When MgCaCl2Br2 [Cm] is calculated with PBE+D3(BJ), the electron band mass is 0.43 m_e.
When tetragonal BaAl4 [I4/mmm] (+3% (001) biaxial strain) is calculated with PBE, the electronic density of states near the Fermi level (within about 0.2 eV) is 0.326 states/eV per atom.